Simulation summary

compound	space group	system	method	remark	result
trigonal SnGeTiO6	P312	in the SnGeSiO6 lattice	DFT (PBEsol)	-	computed energy band gap 2.9 eV
B5N2PAs2	Cm	-	HISS+SOC	-	computed energy band gap 1.8 eV
orthorhombic KLiO	Cmce	-	r2SCAN+D3(BJ)	without LO-TO splitting	highest-frequency Γ mode without LO–TO splitting 700 cm⁻¹
tetragonal AuO	P42/mmc	-	r2SCAN+D4	-	average DOS within approximately ±0.2 eV of the Fermi level 0.354 states/eV per atom; average Fermi velocity 4.301 10⁵ m/s
trigonal TiMo3Ga2C2	P3m1	-	DFT (PBEsol)	-	ΔHf -0.4 eV atom⁻¹
tetragonal ordered AlP0.2Sb0.8	I-4	-	LMBJ	-	reciprocal of the direction-averaged inverse hole effective mass 0.296 m_0
SrCd2O3	Cmmm	on the lattice of SrCu2O3	DFT (PBEsol)	-	average DOS within approximately ±0.2 eV of the Fermi level 0.262 states/eV per atom
trigonal Na6OPo2	P-3m1	-	DFT (PBEsol)	doubtful	static relative permittivity 14